DFT results

r2SCAN meta-GGA predicts that BaBi6O4(AsO4)4 in No. 2 has a formation enthalpy of -1.57 eV per atom.

r2SCAN meta-GGA predicts that Y2Sc4Si3O2 in No. 139 has a compression modulus of 104 GPa.

r2SCAN meta-GGA predicts that Hf4FeCo in No. 97 has an absolute local spin moment on Fe including SOC of 1.07 μ_B and an absolute local spin moment on Co including SOC of 0.67 μ_B.

r2SCAN+rVV10 gives Na2BaBr4 in No. 63 a formation enthalpy of -2.09 eV per atom.